DFT results

r²SCAN run on Na2Fe2Ge2N in C2/m, V_N× defect, N-rich conditions finished: formation energy = 1.97 eV